Calculated properties

Task: estimate the r²SCAN+D3(BJ) result for Ga2AlPAs2 in I-4m2 (-3.6% biaxial strain in the (100) plane).
Answer: electron effective mass 0.34 m0

Q: What does GGA-PBEsol give for BaSrF4 in P4/nmm (+0.5% biaxial strain in the (001) plane) (remark: without LO-TO splitting)?
A: The top zone-centre optical mode is 350 cm^-1.